We ran rVV10 on a Nb atom occupying a vanadium lattice site in CaV$_{2}$O$_{5}$ in Pmmn, No. 59 (25% Nb-doped) (remark: not the ground state; doubtful: the moment doesn't fit the electron count, so bands are partly filled on this k-mesh) and found that its calculated widest gap near the Fermi level is 1.950 eV and its calculated gap between filled and empty levels is 0.000 eV.
When a neutral Ag-on-Cu antisite (site 1 of 6) in Ag$_{5}$Cu$_{6}$Al in Cm, No. 8 (36-atom supercell, elemental reference states) is calculated with PBEsol, the defect formation energy is 0.31 eV.
When V$_{5}$RuSi$_{2}$ in P$\bar{4}$m2, No. 115 is calculated with optB86b-vdW, the density of states within about 0.4 eV of the Fermi level is 0.624 states/eV per atom.
When the (1 1 0) facet of Pb$_{2}$Sn$_{4}$S$_{3}$Se$_{3}$ in P2/m, No. 10 (t$_{film}$ = 10.8 Å) is calculated with vdW-DF2, the electron affinity is 4.53 eV.
We ran r2SCAN on the (11$\bar{2}$0) facet of SrPtAl$_{2}$ in R$\bar{3}$m, No. 166 (t$_{film}$ = 10.8 Å) and found that its work function is 3.66 eV.
We ran HSE06 on the (1 0 1) facet of Nb$_{5}$Mo$_{4}$Fe in P4/mmm, No. 123 (t$_{film}$ = 9.3 Å) (remark: doubtful: it includes the strain energy of another functional's geometry) and found that its surface energy is 3.26 J/m2.
We ran PBEsol on a neutral vacancy on the Mo sublattice (next to 8 Mo) in Mo$_{7}$Ni in Im$\bar{3}$m, No. 229 (supercell size: 32 atoms) (remark: doubtful: the average over energy may be far from the value at the Fermi level itself, and can even change the other way) and found that its density of states within about 0.4 eV of the Fermi level is 0.967 states/eV per atom.
We ran HSE06 on a neutral vacancy on the As sublattice (site 4 of 4) in Ga$_{2}$Al$_{3}$PAs$_{4}$ in R3m, No. 160 (70-atom supercell, elemental reference states) and found that its defect formation energy is 4.33 eV.
When BaLaZn$_{2}$Si$_{2}$ in P$\bar{3}$m1, No. 164 is calculated with PBEsol, the density of states within about 0.4 eV of the Fermi level is 0.531 states/eV per atom.
When the (111) surface of L12 TiIr3 in Pm-3m (11.1 Å film) is calculated with OFR2, the work function is 5.01 eV.
We ran HSE06 on Zn substituting for Al in Hf3Rh2CuGaAl2 in Cm (1 in 6) (remark: doubtful: it includes the strain energy of another functional's geometry) and found that its substitution energy is 0.58 eV.
We ran r2SCAN on a P atom occupying a Se lattice site (site 1 of 2) in Zr$_{6}$C$_{2}$NSe$_{3}$ in C2/m, No. 12 (1 out of 9) and found that its substitution energy is 0.24 eV.
We ran r2SCAN on a neutral Pd-on-Sc antisite (14-fold site) in Sc$_{4}$PdAu$_{2}$Ga in R$\bar{3}$m, No. 166 (supercell size: 32 atoms) and found that its density of states within about 0.4 eV of the Fermi level is 0.589 states/eV per atom.
When a neutral vacancy on the O sublattice in Ba$_{5}$Bi$_{2}$O$_{2}$ in P4/mmm, No. 123 (supercell size: 36 atoms) is calculated with r2SCAN, the mean outward shift of the defect site's first shell of neighbours is 0.202 Å and the largest shift of a host atom is 0.235 Å.
We ran PBEsol on a neutral vacancy on the Mn sublattice in a sheet of MnAsSe$_{4}$ (supercell size: 36 atoms) and found that its density of states within about 0.4 eV of the Fermi level is 0.470 states/eV per atom, its spin polarisation near the Fermi level is 6.37 %, its net spin moment of the cell is 9.27 μB and its largest spin moment on one atom is 2.480 μB.
When a Pb atom occupying an In lattice site (site 1 of 2) in Sc$_{12}$In$_{3}$Sn in P4/mmm, No. 123 (1 out of 6) is calculated with r2SCAN+rVV10 (remark: doubtful: the average over energy may be far from the value at the Fermi level itself, and can even change the other way), the density of states within about 0.4 eV of the Fermi level is 1.478 states/eV per atom.
When MgZn$_{2}$O$_{3}$ in C222$_{1}$, No. 20 is calculated with PBEsol, the volume is 11.8 Å³/atom.
We ran r2SCAN on a neutral Ga-on-Pd antisite in Sc$_{2}$Pd$_{2}$Ga in Immm, No. 71 (30-atom supercell, elemental reference states) and found that its defect formation energy is 0.72 eV.
When Al substituting for Rh in L12 TaRh3 in Pm-3m (8.33% Al) is calculated with r2SCAN, the density of states within about 0.4 eV of the Fermi level is 0.484 states/eV per atom.
When BaMnRhP₂ in F222, no. 22 is calculated with PBEsol, the density of states within about 0.4 eV of the Fermi level is 0.578 states/eV per atom.
We ran HSE06 on Zr$_{2}$Pd$_{2}$AlSb in I$\bar{4}$2d, No. 122 and found that its calculated smallest direct gap is 0.842 eV.
When CdGa$_{2}$SiO$_{6}$ in P$\bar{3}$m1, No. 164 is calculated with WC, the calculated widest gap near the Fermi level is 0.482 eV and the calculated gap between filled and empty levels is 0.482 eV.
When a neutral Ta vacancy (site 2 of 2) in Ta3Mo in Immm (36-atom cell, Ta-rich) is calculated with SOGGA (remark: doubtful: it includes the strain energy of another functional's geometry), the defect formation energy is 3.95 eV.
We ran r2SCAN on CoAg$_{3}$Cu$_{2}$ in C2/m, No. 12 and found that its shortest distance between two atoms is 2.496 Å.